Simulation summary

| Formula | Space group | System | Theory | Remark | Result |
|---|---|---|---|---|---|
| SiMe3(NHSiMe3) adsorbed on chlorinated rutile TiO2(110), with 2.6 terminal Cl and 2.6 bridging Cl per nm² | - | intact molecule, surface coverage 0.87 nm^-2 | r²SCAN+rVV10 | - | deformation energy of the surface 0.11 eV; E_def(adsorbate) 0.11 eV; interaction energy between the deformed adsorbate and the deformed surface -1.10 eV; Ec^nl contribution to E_ads -0.60 eV |
| Ni₃Al | Pm-3m, #221 | bound Br–vacancy pair, with the vacancy on the Al site,, Br coordinated by 12 Ni | RPBE on rescaled r²SCAN geometries | not checked against measurements; run without spin, though r2SCAN would give the crystal moments; the small cell strains the interstitial, raising its energy | binding energy Eb between the vacancy and the Br interstitial (zero-point vibrations omitted, positive if binding is favourable) 4.78 eV; trapping energy of interstitial bromine at the vacancy (positive if trapping is favourable, including r2SCAN zero-point energy) 4.82 eV |
| α-cristobalite SiO2(101) with 4.9 single silanols per nm² | - | reaction O-Zr(NMe2)3* + O3 → O-Zr(NMe2)2(NMeCH2-OOOH)* (oxidant's insertion; following O-H* + Zr(NMe2)4 → O-Zr(NMe2)3* + HNMe2; the grafted Zr is bonded to one O and one OH of the surface), 1.63 nm² cell | rev-vdW-DF2//r²SCAN+rVV10 | not checked against measurements; a higher saddle may lie on the way; a lower path may exist; a spin crossing wasn't calculated; an electron probably moves on adsorption; its electronic state is in doubt; one determinant describes ozone poorly; other bonds change too; the starting surface has a lower form; the surface has already gained unpaired spins | transition-state energy relative to the adsorbed state 0.94 eV |
| single C atom on free-standing graphene, V6 pore, 6 rim C–H terminations (one H per rim atom) | - | - | r²SCAN+rVV10 | a lower site may be missing; only between two bound sites, not for getting free; leaving the opening costs more; changing places with one of the sheet's atoms may be far easier | zero-point correction to the translocation barrier relative to the initial adsorption site -0.06 eV |
| bare (1-102) surface of α-Al₂O₃ | - | ordered monolayer of the amine C10H6F17N (R-NH2 → RNH2*, R = 1H,1H,2H,2H-perfluorodecyl), packing density 3.08 molecules/nm², 3 per supercell | optB88-vdW on rev-vdW-DF2 geometries | this kind of calculation missed its lab check; such changes were mostly too negative | work function change upon coating (vacuum level shift, no band bending) -1.05 eV |
| regular Si–O bond near the a-SiO₂/β-Ga₂O₃(-201) interface | - | 1.7 Å into the amorphous SiO2 from interface 1, total charge 0, reaction: Si-O + H2O → Si-OH + H-O | HSE06 hybrid DFT | one path at one site in one model; the bonds that change differ from those named; not checked against measurements | energy of the initial state with respect to the neutral site plus free H₂O 0.79 eV; ETS − E(site⁰) − E(H₂O, gas) 0.86 eV; FS energy referenced to the separated reactants, neutral site and gas-phase H₂O -0.25 eV |
| gaseous Ge(vinyl) | - | name: vinylgermanium | binary-encounter-Bethe (BEB) theory on G0W0 levels//ωB97X-D3(BJ) | not checked against measurements | electron energy at which the ionization cross section peaks 58 eV |
| amorphous GaZnO_x (Ga/Zn = 2/1) | - | O atom (bonded to 2 Ga; 2.19 Å from the defect) at an O vacancy holding one H (charge +1; as H on metal; the missing O was bonded to 2 Ga and 1 Zn; nearest metals Ga at 1.8 Å, Zn at 2.1 Å, Ga at 2.7 Å, Ga at 3.6 Å and Ga at 3.6 Å) | HSE06 on r²SCAN geometries | such values missed their lab check; a learned potential made the glass | ¹⁷O C_Q 4.94 MHz |